First-principles data

The band of the bend of SiH bonded to three Si (mixed with the Si-N stretch of NH2 bonded to Si; 7 modes per cell) at the reacting site after the step N-H* + HfCl4 → N-HfCl3* + HCl on silicon (100)-(2×1) surface with one NH2 group and one hydrogen atom per dimer and the groups lined up on one side of the row (1.2 nm² cell) was studied in GGA-PBEsol (remark: not checked against measurements; the product may have lower forms; less sure, as it couples to atoms that were held; rough, from few k-points), where its sum of the two in-plane components of the infrared intensity per cell equals 1600 km/mol. Within GGA-PBEsol, the band of the bend of NH bonded to Hf and Si (one mode per cell) at the reacting site after the step N-H* + HfCl4 → N-HfCl3* + HCl on (101) surface of α-cristobalite SiO2 with 4.9 NH2 groups per nm² (1.6 nm² cell) (remark: not checked against measurements; one of several forms of this termination; the product may have lower forms; rough, from few k-points) is found to have a sum of the two in-plane components of the infrared intensity per cell of 360 km/mol.